DFT results

- monoclinic ordered Cd0.75Zn0.25Se (Cm, #8), (010) slab, slab thickness = 4.2 Å: HSE06@PBE ionization potential 6.52 eV
- rhombohedral indium gallium aluminum arsenide (In2Ga2AlAs5) (R3m, #160), (11-20) slab, slab thickness = 6.3 Å: LDA ionization potential 5.23 eV
- Bi4SSe3Te2 (C2/m), sheet, 2 layers: rSCAN ionization potential 5.47 eV
- rhombohedral lithium metaniobate (R3c, #161), (11-20) slab, slab thickness = 5.1 Å: PBE ionization potential 6.46 eV
- hexagonal BiTeCl (bismuth tellurium chloride) (P63mc, #186), 2D sheet, thickness of 2 layers: HSE06@PBE (remark: doubtful) ionization potential 7.20 eV
- tetragonal ordered InAs0.8Sb0.2 (I-4m2, #119), (100) slab, slab thickness = 8.8 Å: PBEsol ionization potential 4.73 eV
- MgTe (magnesium telluride), (10-10) slab, with a thickness of about 7 Å: r²SCAN ionization potential 5.94 eV
- trigonal sodium palladium carbide (Na2PdC2) (P-3m1, #164), (11-20) slab, slab thickness = 6.7 Å: PBEsol ionization potential 3.99 eV